When the etch step (*Ge)GeF3 + HF(g) + HF(g) → *GeH + GeF4(g) + HF(g) (HF breaking the last Ge-Ge back bond, with a second HF as the proton's relay; once the site has reacted with 2 HF) on Ge(100)-(2×1), with one H on each dimer atom (1.28 nm² cell) is calculated with r2SCAN+rVV10 (remark: its k-points omit Γ, so the gap may be too wide; may include the relief of strain in an etched pit; other bonds change too), the E_HOMO − E_vac of the slab (after the step, any gaseous product desorbed) is -4.80 eV and the position of the slab's lowest empty electronic level after the step and loss of any gaseous product (vacuum level set to zero) is -3.44 eV.
We ran r2SCAN+rVV10 on the etch step (*Si)GeBr3 + HCl(g) → *SiH + GeBr3Cl(g) (HCl breaking the last Ge-Si back bond) on H-terminated Si(111) (one H per surface Si atom) (A_cell = 1.15 nm²) (remark: its k-points omit Γ, so the gap may be too wide) and found that its E_HOMO − E_vac of the slab before reaction is -5.66 eV, its lowest unoccupied level of the slab relative to the vacuum level before reaction is -4.23 eV and its E_HOMO − E_vac of the slab (after the step, any gaseous product desorbed) is -5.05 eV.
We ran r2SCAN+rVV10 on the etch step (*N)2(*NH)TiF + H2O(g) → (*N)2TiF(OH)···*NH2 (H2O adding across the Ti-N back bond (to *NH); Ti in place of the reacting Si atom) on β-Si3N4(0001) with a mixed termination of 6.0 NH2 nm⁻² and 6.0 NH nm⁻² (A_cell = 1.50 nm²) and found that its E_HOMO − E_vac of the slab before reaction is -4.51 eV, its lowest unoccupied level of the slab relative to the vacuum level before reaction is -1.59 eV and its change in outward dipole moment per cell from the initial surface to the transition state is -0.09 e Å.
We ran r2SCAN+rVV10 on an inhibitor layer of pyrrole (bound by pyrrole + OH* → C4H4N* + H2O) on amorphous SiO2 with 4.1 OH per nm² (1.45 nm² cell, 0.7 molecules per nm²) (remark: one patch of a glass that a learned potential made; the slab has a lower form; this layer may not form) and found that its highest occupied state of the slab referenced to the vacuum level is -6.21 eV and its lowest unoccupied level of the slab relative to vacuum is -2.11 eV.
We ran HSE06-D3(BJ)//r2SCAN+rVV10 on H-terminated Si0.5Ge0.5(100)-(2×1) (one H per dimer atom) (in-plane cell area 1.22 nm²) (remark: one random arrangement of the alloy) and found that its highest occupied state of the slab referenced to the vacuum level is -5.27 eV and its lowest unoccupied level of the slab relative to vacuum is -3.20 eV.
When the pristine monoclinic ZrO2(-111) slab after swapping 5.3 O atoms per nm² for 2 Br atoms each (1.33 nm² slab cell) is calculated with r2SCAN+rVV10 (remark: a rebuilt layer, which a real surface needn't reach), the E_VBM − E_vac of the slab is -7.56 eV and the LUMO energy of the slab with respect to the vacuum level is -4.77 eV.
When a full inhibitor layer of diethyl sulfide (bound by Et2S → Et2S*) on a-HfO2 with a surface OH coverage of 6.7 per nm² (A = 1.19 nm², θ = 2.5 molecules nm⁻²) is calculated with r2SCAN+rVV10 (remark: one patch of a glass that a learned potential made; this layer may not form), the highest occupied state of the slab referenced to the vacuum level is -4.73 eV and the lowest unoccupied level of the slab relative to vacuum is -0.57 eV.
We ran r2SCAN+rVV10 on F-substituted α-Al2O3(0001) (initially bare, 0.7 O replaced per nm², 2 F per replaced O) (1.37 nm² slab cell) and found that its E_VBM − E_vac of the slab is -7.02 eV and its LUMO energy of the slab with respect to the vacuum level is -1.80 eV.
We ran r2SCAN+rVV10 on GaN(0001), with three Cl for every four top Ga atoms (1.05 nm² slab cell) (remark: the polar slab has an unscreened field) and found that its E_VBM − E_vac of the slab is -7.92 eV and its LUMO energy of the slab with respect to the vacuum level is -4.89 eV.
We ran r2SCAN+rVV10 on the etch step CHF3(g) → CF2 (near the surface, with no covalent bond to it) + F (on 1 Sn) + H (on 1 O) (CHF3 breaking its C-F bond) on adsorbate-free rutile SnO2(110) (A_cell = 1.29 nm²) (remark: sensitive to the slab's thickness) and found that its E_HOMO − E_vac of the slab before reaction is -7.83 eV, its lowest unoccupied level of the slab relative to the vacuum level before reaction is -6.43 eV and its change in outward dipole moment per cell from the initial surface to the transition state is 0.25 e Å.
We ran r2SCAN+rVV10 on the etch step SOCl2(g) → Cl (on 1 Ti) + SOCl (on 1 O and 1 Ti) (SOCl2 breaking its S-Cl bond) on clean (101) face of anatase-phase TiO2 (A_cell = 1.16 nm²) and found that its E_HOMO − E_vac of the slab before reaction is -7.85 eV, its lowest unoccupied level of the slab relative to the vacuum level before reaction is -4.97 eV and its change in outward dipole moment per cell from the initial surface to the transition state is -0.22 e Å.